Formula & Space group & Case & Functional & Result & experimental value \\
\hline
TaNbWMo & P4mm & - & PBEsol & minimum optical phonon frequency ω_min at the Γ point (imaginary modes negative) 125.4 cm⁻¹; phonon-limited basal-plane resistivity at 300 K 4.276 μΩ·cm; c-axis resistivity due to electron-phonon scattering at 300 K 4.508 μΩ·cm; EPC constant λ 0.244; electron mean free path λ (300 K) 17.14 nm & - \\
rhombohedral Si5CGe4 & R3m, #160 & [0001] axis strained uniaxially by -2% & SevenNet-l3i5 (machine-learned potential) & minimum optical phonon frequency ω_min at the Γ point (imaginary modes negative) 56.86 cm⁻¹ & - \\
orthorhombic ZnGeN2 & Pna2_1, #33 & (001)-plane biaxial strain: +0.75% & r2SCAN & minimum optical phonon frequency ω_min at the Γ point (imaginary modes negative) 131.1 cm⁻¹; direction-averaged optical dielectric constant 5.555; n∞ (orientational average) 2.357 & ZnGeN2 (Pna21): refractive index = 2.34 (film, at 632.8 nm, in the basal plane, TM guided mode, assumed to be n_y) \\
trigonal Ir2Ni & P-3m1, #164 & [11-20] axis strained uniaxially by +2% & HSE06 & minimum optical phonon frequency ω_min at the Γ point (imaginary modes negative) 92.20 cm⁻¹ & - \\
cubic ScZr3C & Pm-3m, #221 & at the lattice parameters of ScZr3O & r2SCAN & minimum optical phonon frequency ω_min at the Γ point (imaginary modes negative) 141.2 cm⁻¹ & - \\
trigonal CsNaPH & P3m1, #156 & - & WC & minimum optical phonon frequency ω_min at the Γ point (imaginary modes negative) 85.42 cm⁻¹ & - \\
trigonal MgCd3Te4 & P3m1, #156 & - & HSE06 & minimum optical phonon frequency ω_min at the Γ point (imaginary modes negative) 25.29 cm⁻¹ & - \\
tetragonal CaC4Se4 & I4_1/amd, #141 & - & PBEsol & minimum optical phonon frequency ω_min at the Γ point (imaginary modes negative) -33.57 cm⁻¹ & - \\
TiSiC2 & R3m & at 12 GPa & PBEsol & minimum optical phonon frequency ω_min at the Γ point (imaginary modes negative) 152.4 cm⁻¹ & - \\
trigonal Cd2HgZnTe4 & P3m1, #156 & - & PET-MAD-S 1.6+D3(BJ) (machine-learned potential) & minimum optical phonon frequency ω_min at the Γ point (imaginary modes negative) 19.24 cm⁻¹; isotropic average of the lattice thermal conductivity tensor at 300 K 1.764 W/(m K); κL perpendicular to c at 300 K 2.015 W/(m K); c-axis lattice thermal conductivity at 300 K 1.263 W/(m K); lattice thermal conductivity (κxx + κyy + κzz)/3 at 300 K with one isotope per element 1.781 W/(m K) & - \\
tetragonal RbMgH2F & P4/mmm, #123 & [110] axis strained uniaxially by +2.25% & SOGGA11 & minimum optical phonon frequency ω_min at the Γ point (imaginary modes negative) 107.0 cm⁻¹; direction-averaged optical dielectric constant 2.916; n∞ (orientational average) 1.708 & - \\
tetragonal GdSnN & P4/nmm, #129 & under 2 GPa & HSE06 & minimum optical phonon frequency ω_min at the Γ point (imaginary modes negative) 27.19 cm⁻¹ & - \\
TiGe & P-6m2 & - & HSE06 & minimum optical phonon frequency ω_min at the Γ point (imaginary modes negative) -52.83 cm⁻¹ & - \\
rhombohedral Pb2S3 & R-3m, #166 & at the lattice parameters of Sn2S3 & LDA & minimum optical phonon frequency ω_min at the Γ point (imaginary modes negative) 49.39 cm⁻¹ & - \\
monoclinic ScB3N4 & Pm, #6 & - & PET-MAD-S 1.6 (machine-learned potential) & minimum optical phonon frequency ω_min at the Γ point (imaginary modes negative) 188.8 cm⁻¹ & - \\
rhombohedral Cd3Pb2STe4 & R3m, #160 & at the lattice parameters of Cd3Hg2STe4 & r2SCAN & minimum optical phonon frequency ω_min at the Γ point (imaginary modes negative) -31.68 cm⁻¹ & - \\
CaMgSeS & Amm2 & -3.6% uniaxial strain along [010] & HSE06 & minimum optical phonon frequency ω_min at the Γ point (imaginary modes negative) -126.1 cm⁻¹ & - \\
cubic MgHfAuZn & F-43m, #216 & - & PBEsol+SOC & minimum optical phonon frequency ω_min at the Γ point (imaginary modes negative) 99.01 cm⁻¹ & - \\
tetragonal BaZn4Ge2Si & P4/mmm, #123 & - & PBEsol & minimum optical phonon frequency ω_min at the Γ point (imaginary modes negative) 40.72 cm⁻¹; phonon-limited basal-plane resistivity at 300 K 29.82 μΩ·cm; c-axis resistivity due to electron-phonon scattering at 300 K 38.99 μΩ·cm; EPC constant λ 0.448; electron mean free path λ (300 K) 7.570 nm & - \\
Mg2NF & I41/amd & at 5 GPa & r2SCAN & minimum optical phonon frequency ω_min at the Γ point (imaginary modes negative) 119.5 cm⁻¹; isotropic average of the lattice thermal conductivity tensor at 300 K 19.39 W/(m K); κL perpendicular to c at 300 K 22.16 W/(m K); c-axis lattice thermal conductivity at 300 K 13.86 W/(m K); lattice thermal conductivity (κxx + κyy + κzz)/3 at 300 K with one isotope per element 19.88 W/(m K) & - \\
Li2AgAs & P63/mmc & - & PBEsol & minimum optical phonon frequency ω_min at the Γ point (imaginary modes negative) -25.31 cm⁻¹ & - \\
HfTi4Mn & C2/m & -1.2% biaxial strain in the (001) plane & PBEsol & minimum optical phonon frequency ω_min at the Γ point (imaginary modes negative) 110.1 cm⁻¹ & - \\
TiAs2S6 & R3 & - & HSE06+D3 & minimum optical phonon frequency ω_min at the Γ point (imaginary modes negative) 96.65 cm⁻¹ & - \\
Al2BAs3 & P3m1 & - & r2SCAN & minimum optical phonon frequency ω_min at the Γ point (imaginary modes negative) 70.28 cm⁻¹; isotropic average of the lattice thermal conductivity tensor at 300 K 35.53 W/(m K); κL perpendicular to c at 300 K 37.00 W/(m K); c-axis lattice thermal conductivity at 300 K 32.59 W/(m K); lattice thermal conductivity (κxx + κyy + κzz)/3 at 300 K with one isotope per element 35.72 W/(m K) & - \\